With ωB97M-V/SMD//B3LYP-D4, we obtain for the aqueous cleavage of the Ti-N bond of Ti(OH)3-NH2 (a cluster model of the oxidised surface of a nitride of Ti) by HO2⁻ (keeping its O-O bond) (3 further explicit waters, etchant at 1 mol/L, a path on which the metal first binds the new group) (remark: this method missed its lab check; the metal has fewer neighbors than in many solids, so may react far more easily than its film; the metal may hold too few waters; ωB97M-V's barriers on metals are below measured ones) a gas-phase electronic contribution to the activation free energy at 25 °C of 91.6 kJ mol⁻¹, a continuum solvation contribution to the Gibbs energy of activation at 25 °C of -47.5 kJ mol⁻¹, a vibrational zero-point term in the activation Gibbs energy at T = 25 °C of -2.3 kJ mol⁻¹, a thermal enthalpy term in the activation free energy at 25 °C of -3.4 kJ mol⁻¹ and a ΔG‡ − ΔH‡ at 25 °C (entropic term, −TΔS‡) of 6.4 kJ mol⁻¹. Calculations on the gas-phase ion-pair formation e⁻ + SiMe(OMe)2 → Si(OMe)2⁺ + CH3⁻ + e⁻ with PBE0-D3(BJ)//ωB97X-D3(BJ) (remark: not checked against measurements) yield a thermochemical onset at 0 K of 10.32 eV. With r2SCAN-D4//rev-vdW-DF2, we obtain for solid Zr(C7H7)(C5H4Me) (C7H7 has SMILES C1=CC=C[CH-]C=C1) (molecular crystal, space group P21/c, 4 formula units per primitive cell) (remark: the same calculation in rev-vdW-DF2 missed its lab check on differences between like compounds; melting and decomposition are ignored; this method overstates metal-organics' vapor pressures, on average over tenfold; a very soft mode may overstate the entropy and pressure) a log10 of the vapor pressure in Pa at 25 °C of 0.3, a log10 of the vapor pressure in Pa at 75 °C of 2.6, a log10 of the vapor pressure in Pa at 125 °C of 4.2, a log10 of the vapor pressure in Pa at 175 °C of 5.5 and a T_sub at a vapor pressure of 1 Torr of 337 K. With LAK on r2SCAN geometries, we obtain for an O atom (bonded to 4 In at 2.08 to 2.63 Å) in amorphous In-Ga-Zn oxide (In:Ga:Zn = 3:1:2) (defect-free, quenched sample 6) (remark: such values missed their lab check; a learned potential made the glass) a ¹⁷O quadrupole coupling constant (C_Q) of -2.51 MHz. Calculations on gaseous In(CF3)⁻ (doublet, anion of: (trifluoromethyl)indium) with ωB97X-D3(BJ) yield an energy of zero-point vibrations of 0.313 eV, a lowest harmonic vibrational wavenumber of 113 cm⁻¹ and a highest vibrational frequency in the harmonic approximation of 1107 cm⁻¹. Calculations on the reaction Al(C2H5)2Br* → Al(C2H5)Br* + C2H5* on Al-terminated Al3Ta(110) with optB88-vdW//rev-vdW-DF2 (remark: this method puts whole depositions too far uphill) yield a reaction energy for separately adsorbed reactants and products of 0.22 eV. With HSE06 on r2SCAN geometries, we obtain for a Zn atom (neighbours O at 1.95, 1.95 and 2.05 Å; nearest metal Ga at 2.64 Å; 4.6 Å from the defect) at an O vacancy holding one H (charge 0; as H on metal; the missing O was bonded to 2 Ga and 2 Zn; nearest metals Zn at 1.9 Å, Zn at 2.0 Å, Ga at 2.4 Å, Ga at 2.4 Å and Zn at 3.1 Å) in a-GaZnO (Ga:Zn = 1:1) (remark: a learned potential made the glass; this form is never the stable one in HSE06) a s-orbital spin population in the atom's PAW sphere of 0.046 electrons, a l = 1 projected spin population in the atom's PAW augmentation sphere of 0.045 electrons and a l = 2 spin population in the atom's PAW augmentation sphere of 0.010 electrons. Calculations on Ru(CO)3(NH3)⁺ → Ru(CO)2(NH3)⁺ + CO (gas phase) with ωB97M-V//ωB97X-D3(BJ) (remark: not checked against measurements; far from the other functionals) yield a dissociation energy D_0 of 1.47 eV. With r2SCAN+rVV10, we obtain for a vacuum-separated Hf0.5Zr0.5O2 (001) slab containing 6 cation planes and constructed from the non-centrosymmetric orthorhombic structure (space group Pca2_1) (polar axis c, Hf and Zr in alternate planes, with 1 × (O replaced by 2 Cl) on each face per 26 Å² cell, faces named by its polarization as cut) (remark: not checked against measurements; the film left that phase as it relaxed, and what it became depends on the search) a cation Bader charge averaged over cation layer 1 (layer 1 at the positive polar face) of 2.55 e, a cation Bader charge averaged over cation layer 2 (layer 1 at the positive polar face) of 2.66 e, a cation Bader charge averaged over cation layer 3 (layer 1 at the positive polar face) of 2.66 e, a cation Bader charge averaged over cation layer 4 (layer 1 at the positive polar face) of 2.66 e, a cation Bader charge averaged over cation layer 5 (layer 1 at the positive polar face) of 2.66 e and a cation Bader charge averaged over cation layer 6 (layer 1 at the positive polar face) of 2.56 e. Calculations on a pair of neutral Ni and Os atoms in vacuum (lowest electronic state found, spin-unrestricted) with scalar-relativistic ωB97M-V (remark: unlike r2SCAN's) yield a number of unpaired electrons (n_α − n_β) at r = 0.5 Å of 0.00 and a number of unpaired electrons (n_α − n_β) at r = 1.5 Å of 2. With r2SCAN+rVV10, we obtain for ZnMe2 adsorbed on bare NiSi(010), in the setting Pnma, whose b is the shortest axis (coverage 0.89 per nm², intact) (remark: the thin slab distorts; the surface is metastable, as it has a lower form; at best metastable, as a reacted form is lower in r2SCAN+rVV10) a Bader charge on the adsorbate (net, positive for electron loss) of -0.06 e and a work function shift upon adsorption of -0.22 eV. With optB88-vdW//PBE0-D3(BJ), we obtain for the gas-phase reaction Mo(CH2CHCH2)Cp(CO)2 → MoCp(CO)2 + CH2CHCH2 (remark: not checked against measurements; a ground state's spin is unsure) a reaction enthalpy at 298 K of 324.2 kJ mol⁻¹. Calculations on the reaction SiMe2(C2H4CF3)(NMe2) → SiMe2(C2H4CF3)* + NMe2* (SiMe2(C2H4CF3)(NMe2) = (dimethylamino)dimethyl(3,3,3-trifluoropropyl)silane) on bare tungsten(110) (1.13 nm² cell) with r2SCAN+rVV10 (remark: crowded by its periodic images) yield a Si–N separation at the saddle point for the bond that breaks of 2.15 Å and a lower bound on the saddle-point imaginary frequency of 61 cm⁻¹. Calculations on an intermediate of the gas-phase oxidative addition Ru(cymene) + H2 → RuH2(cymene) (triplet, with both the old and the new bonds; cymene: p-cymene) with PW6B95-D3(BJ)//ωB97X-D3(BJ) (ωB97X-V for some structures) (remark: not checked against measurements) yield a H − H(separated reactants) at 298 K of -75.0 kJ mol⁻¹. With HSE06 on r2SCAN geometries, we obtain for an O atom (bonded to 2 In and 2 Zn; 3.36 Å from the defect) at interstitial H (charge +1; as a hydroxyl; nearest metals Zn at 2.5 Å, Zn at 2.7 Å, Zn at 2.8 Å, In at 2.9 Å and Ga at 3.6 Å) in amorphous oxide with a metal composition of In:Ga:Zn = 4:2:3 (remark: such values missed their lab check; a learned potential made the glass) a ¹⁷O quadrupole coupling constant (C_Q) of 4.03 MHz. With PBE0-D3(BJ)//ωB97X-D3(BJ), we obtain for gaseous Ru(OAc) (name: (acetato)ruthenium) (remark: not checked against measurements) a VIE of 7.81 eV, an adiabatic ionization potential of 7.33 eV and an AEA of 0.98 eV.